Q: What does DFT (PBEsol) give for SnSi3 in Pmma?
A: The computed electronic band gap is 0.00 eV.

Q: What does DFT (PBE) give for Sr2MgWO6 (strontium magnesium tungstate) in I4/m?
A: The formation energy is -2.79 eV/atom.

Q: What does optB88-vdW give for SnO (tin monoxide) in Pmn21?
A: The GH is 9.24 GPa, the isotropic Young's modulus in the Voigt–Reuss–Hill (VRH) scheme is 23.39 GPa and the structural energy difference relative to the P4/nmm form is 64.64 meV/atom.

Q: What does SCAN give for Y2Re4GaGeC2 in Amm2 (remark: doubtful: it includes the strain energy of another functional's geometry)?
A: The formation energy is -0.38 eV/atom.

Q: What does rVV10 give for HfPtS4 in P2/m (+3% biaxial strain in the (100) plane, other dimensions held)?
A: The strain energy Es is 17.28 meV/atom and the mean in-plane stress (negative in compression) is 4.351 GPa.

Task: estimate the DFT (PBE) result for ZrWMo2N4 in P-3m1.
Answer: formation energy -0.57 eV/atom

Task: estimate the r2SCAN meta-GGA result for MnCo3Cr8O16 in P-4m2.
Answer: computed lowest unoccupied minus highest occupied band energy on the Brillouin-zone sampling grid (can exceed the band gap, 0 if smaller than 0.1 eV) 1.62 eV

Task: estimate the DFT (PBEsol) result for Sr2NCl in R-3m (remark: without LO-TO splitting).
Answer: highest optical phonon frequency at Γ 388 1/cm

Task: estimate the DFT (PBEsol) result for TiTaCo6 in P4/mmm (+2% uniaxial strain along [100], other dimensions held).
Answer: mean nearest-neighbor separation 2.503 Å, minimum first-shell distance around Co 2.492 Å and d_max from Co to its first coordination shell 2.560 Å

Task: estimate the DFT-LDA result for Zn3O2S in Imm2 (at 3 GPa) (remark: doubtful).
Answer: orientationally averaged effective hole mass (harmonic average) 0.367 m₀

Task: estimate the DFT (PBE) result for SnGeSi6 in Amm2 (+0.8% [010] uniaxial strain).
Answer: mean atomic volume 22.7 Å³ per atom

Task: estimate the r2SCAN meta-GGA result for fluorite-type cobalt disilicide (under biaxial strain of -0.5% in the (111) plane).
Answer: near-Fermi-level density of states (DOS, window half-width ≈ 0.2 eV) 0.319 states/eV per atom, ⟨vF⟩ 7.932 10⁵ m/s, strain energy Es 0.737 meV/atom and mean in-plane stress (negative in compression) -1.839 GPa

Task: estimate the DFT (PBE) result for InBPAs in P-4m2.
Answer: formation energy 0.12 eV/atom

Q: What does DFT (PBEsol) give for CdHgTe2 in P-4m2?
A: The lowest q = 0 optical phonon frequency ν_opt (minus sign if imaginary) is 26.00 1/cm.

Q: What does rSCAN give for HfGeO4 (hafnium germanate) in Pmmm?
A: The orientationally averaged effective hole mass (harmonic average) is 2.046 m₀.

Experiment gives GaN (hexagonal, P63mc) a bulk modulus of 188 GPa.
Q: What does DFT (PBE) give for zinc-blende gallium nitride in F-43m?
A: The compression modulus is 172 GPa.